{"compound": "K2BaCeBr8", "space_group": "Pmmm", "method": "r²SCAN + spin-orbit coupling", "valence-band spin-splitting energy [meV]": 0.00, "valence-band spin-splitting coefficient α [eV Å]": 0.00, "spin splitting of the conduction band [meV]": 0.00, "conduction band spin splitting parameter α_c [eV Å]": 0.00}
{"compound": "Ag1 Ca1 La1 Te3", "space_group": "P21/m, monoclinic", "method": "r²SCAN + spin-orbit coupling", "valence-band spin-splitting energy [meV]": 0.00, "valence-band spin-splitting coefficient α [eV Å]": 0.00, "spin splitting of the conduction band [meV]": 0.00, "conduction band spin splitting parameter α_c [eV Å]": 0.00}
{"compound": "C14H8O2N2Br2", "space_group": "P-1, triclinic", "method": "r²SCAN + spin-orbit coupling", "valence-band spin-splitting energy [meV]": 0.00, "valence-band spin-splitting coefficient α [eV Å]": 0.00, "spin splitting of the conduction band [meV]": 0.00, "conduction band spin splitting parameter α_c [eV Å]": 0.00}
{"compound": "Ca2 Mg1 O3", "space_group": "Immm, orthorhombic", "method": "r²SCAN + spin-orbit coupling", "valence-band spin-splitting energy [meV]": 0.00, "valence-band spin-splitting coefficient α [eV Å]": 0.00, "spin splitting of the conduction band [meV]": 0.00, "conduction band spin splitting parameter α_c [eV Å]": 0.00}
{"compound": "Cl3 La2 N1", "space_group": "Ibam, orthorhombic", "method": "r²SCAN + spin-orbit coupling", "valence-band spin-splitting energy [meV]": 0.00, "valence-band spin-splitting coefficient α [eV Å]": 0.00, "spin splitting of the conduction band [meV]": 0.00, "conduction band spin splitting parameter α_c [eV Å]": 0.00}
{"compound": "C10H7F2N3O", "space_group": "P-1, triclinic", "method": "r²SCAN + spin-orbit coupling", "valence-band spin-splitting energy [meV]": 0.00, "valence-band spin-splitting coefficient α [eV Å]": 0.00, "spin splitting of the conduction band [meV]": 0.00, "conduction band spin splitting parameter α_c [eV Å]": 0.00}
{"compound": "B1 Ba2 I1 O3", "space_group": "P-3m1, trigonal", "method": "r²SCAN + spin-orbit coupling", "valence-band spin-splitting energy [meV]": 0.00, "valence-band spin-splitting coefficient α [eV Å]": 0.00, "spin splitting of the conduction band [meV]": 0.00, "conduction band spin splitting parameter α_c [eV Å]": 0.00}
{"compound": "GeNb2O6", "space_group": "R3", "method": "r²SCAN + spin-orbit coupling", "valence-band spin-splitting energy [meV]": 0.00, "spin splitting of the conduction band [meV]": 20}
{"compound": "C30H28F4N12O6", "space_group": "P-1, triclinic", "method": "r²SCAN + spin-orbit coupling", "valence-band spin-splitting energy [meV]": 0.00, "valence-band spin-splitting coefficient α [eV Å]": 0.00, "spin splitting of the conduction band [meV]": 0.00, "conduction band spin splitting parameter α_c [eV Å]": 0.00}
{"compound": "Ca2 K2 O7 Si2", "space_group": "P-31m, trigonal", "method": "r²SCAN + spin-orbit coupling", "valence-band spin-splitting energy [meV]": 0.00, "valence-band spin-splitting coefficient α [eV Å]": 0.00, "spin splitting of the conduction band [meV]": 0.00, "conduction band spin splitting parameter α_c [eV Å]": 0.00}
{"compound": "O3 Tl1 Y1", "space_group": "R-3, rhombohedral", "method": "r²SCAN + spin-orbit coupling", "valence-band spin-splitting energy [meV]": 0.00, "valence-band spin-splitting coefficient α [eV Å]": 0.00, "spin splitting of the conduction band [meV]": 0.00, "conduction band spin splitting parameter α_c [eV Å]": 0.00}
{"compound": "Pb4Zr2Sb2O13", "space_group": "Imm2", "method": "r²SCAN + spin-orbit coupling", "valence-band spin-splitting energy [meV]": 6, "valence-band spin-splitting coefficient α [eV Å]": 0.16, "spin splitting of the conduction band [meV]": 0.00}
{"compound": "C6H4Cl2O2S", "space_group": "P21/c, monoclinic", "method": "r²SCAN + spin-orbit coupling", "valence-band spin-splitting energy [meV]": 0.00, "valence-band spin-splitting coefficient α [eV Å]": 0.00, "spin splitting of the conduction band [meV]": 0.00, "conduction band spin splitting parameter α_c [eV Å]": 0.00}
{"compound": "CsXeF7", "space_group": "P213", "method": "r²SCAN + spin-orbit coupling", "valence-band spin-splitting energy [meV]": 2, "spin splitting of the conduction band [meV]": 18, "conduction band spin splitting parameter α_c [eV Å]": 0.08}
{"compound": "Ca2H2(CN2)", "space_group": "P-3m1, trigonal", "method": "r²SCAN + spin-orbit coupling", "valence-band spin-splitting energy [meV]": 0.00, "valence-band spin-splitting coefficient α [eV Å]": 0.00, "spin splitting of the conduction band [meV]": 0.00, "conduction band spin splitting parameter α_c [eV Å]": 0.00}
{"compound": "Be1 F6 K1 Sc1", "space_group": "P21/m, monoclinic", "method": "r²SCAN + spin-orbit coupling", "valence-band spin-splitting energy [meV]": 0.00, "valence-band spin-splitting coefficient α [eV Å]": 0.00, "spin splitting of the conduction band [meV]": 0.00, "conduction band spin splitting parameter α_c [eV Å]": 0.00}
{"compound": "Br6 Sr1 Zn2", "space_group": "C2/c, monoclinic", "method": "r²SCAN + spin-orbit coupling", "valence-band spin-splitting energy [meV]": 0.00, "valence-band spin-splitting coefficient α [eV Å]": 0.00, "spin splitting of the conduction band [meV]": 0.00, "conduction band spin splitting parameter α_c [eV Å]": 0.00}
{"compound": "Cl1 I2 In1 Pb1", "space_group": "Cmcm, orthorhombic", "method": "r²SCAN + spin-orbit coupling", "valence-band spin-splitting energy [meV]": 0.00, "valence-band spin-splitting coefficient α [eV Å]": 0.00, "spin splitting of the conduction band [meV]": 0.00, "conduction band spin splitting parameter α_c [eV Å]": 0.00}
{"compound": "C16H12N2S2", "space_group": "P21/m", "method": "r²SCAN + spin-orbit coupling", "valence-band spin-splitting energy [meV]": 0.00, "valence-band spin-splitting coefficient α [eV Å]": 0.00, "spin splitting of the conduction band [meV]": 0.00, "conduction band spin splitting parameter α_c [eV Å]": 0.00}
{"compound": "Cs2 Mg1 Se4 Zn2", "space_group": "C2/m, monoclinic", "method": "r²SCAN + spin-orbit coupling", "valence-band spin-splitting energy [meV]": 0.00, "valence-band spin-splitting coefficient α [eV Å]": 0.00, "spin splitting of the conduction band [meV]": 0.00, "conduction band spin splitting parameter α_c [eV Å]": 0.00}
{"compound": "C8H12O2", "space_group": "P-1", "method": "r²SCAN + spin-orbit coupling", "valence-band spin-splitting energy [meV]": 0.00, "valence-band spin-splitting coefficient α [eV Å]": 0.00, "spin splitting of the conduction band [meV]": 0.00, "conduction band spin splitting parameter α_c [eV Å]": 0.00}
{"compound": "F3 In1 Tl1", "space_group": "I4/mmm, tetragonal", "method": "r²SCAN + spin-orbit coupling", "valence-band spin-splitting energy [meV]": 0.00, "valence-band spin-splitting coefficient α [eV Å]": 0.00, "spin splitting of the conduction band [meV]": 0.00, "conduction band spin splitting parameter α_c [eV Å]": 0.00}
{"compound": "CH3Cl3Te", "space_group": "P21/c, monoclinic", "method": "r²SCAN + spin-orbit coupling", "valence-band spin-splitting energy [meV]": 0.00, "valence-band spin-splitting coefficient α [eV Å]": 0.00, "spin splitting of the conduction band [meV]": 0.00, "conduction band spin splitting parameter α_c [eV Å]": 0.00}
{"compound": "Ag1 H6 Ir1 Li2", "space_group": "P-3m1, trigonal", "method": "r²SCAN + spin-orbit coupling", "valence-band spin-splitting energy [meV]": 0.00, "valence-band spin-splitting coefficient α [eV Å]": 0.00, "spin splitting of the conduction band [meV]": 0.00, "conduction band spin splitting parameter α_c [eV Å]": 0.00}